Computed values

TiVO4 (Pmc21), +1.5% biaxial strain in the (001) plane, other dimensions held; PBEsol+U; magnetization M: 0.17 μ_B/atom